DFT results

At the optB86b-vdW level, PdCl2 (palladium(II) chloride) (No. 12) shows a mass density of 4.22 g/cm^3 and an energy relative to the most stable decomposition products of 44 meV/atom. In experiments on PdCl2 (orthorhombic, Pnnm), the density is 4 g/cm³ (291 K).
According to DFT-r2SCAN, Zr2Sc3P4 (No. 166) has a mass density of 4.17 g/cm^3, an energy relative to the most stable decomposition products of 118 meV/atom, a cohesive energy (E_coh) of 5.52 eV/atom and a Fermi-level density of states of 0.42 per eV per atom.